Computed values

AgGaOS (P21/c, #14), (001)-oriented surface, 11.6 Å thick film
functional: vdW-DF2
remark: doubtful: it includes the strain energy of another functional's geometry
E_surf: 0.49 J/m^2

Pb4Sn3S7 (Cm, #8), neutral missing Pb atom (site 3 of 4), supercell of 42 atoms
functional: HSE06
calculated largest energy gap near the Fermi level: 0.682 eV
calculated energy gap between occupied and unoccupied states: 0.682 eV

TiPt5 (Cmmm), (100) surface, 7.7 Å film
functional: r2SCAN+SOC
density of states N(E) averaged over approximately EF ± 0.2 eV: 0.826 states/eV per atom

Cu2CdSiTe3S (Pc, #7)
functional: SevenNet-l3i5+D3(BJ) (machine-learned potential)
V/N: 25.0 Å3/atom

CaMg6Cu6 (C2/m, #12), neutral missing Cu atom (site 1 of 2), 26-atom cell, chemical potentials of the pure elements
functional: LDA
remark: doubtful: it includes the strain energy of another functional's geometry
E_form: 1.19 eV

ε-Au3In, (001)-oriented surface, 10.3 Å thick film
functional: HSE06
density of states N(E) averaged over approximately EF ± 0.2 eV: 0.291 states/eV per atom

Hf2Ti2SnS10, Cl on the S site (next to 1 Sn and 2 Ti) in a sheet, site fraction 1/30
functional: PBEsol
workfunction: 5.59 eV

NaAuO2 (Cmcm), (100) surface, 9.0 Å film
functional: r²SCAN
ionisation energy: 4.79 eV